First-principles data

Crystal  System  Method  Remark  Energy relative to the polar Pca21 film [meV per formula unit]
ZrO2 in the antipolar orthorhombic phase, space group Pbca (No. 61)  in-plane cell vectors of the polar phase's (101) plane scaled by -1% biaxial strain, own orientation of lowest energy  LDA  not checked against measurements  -16.9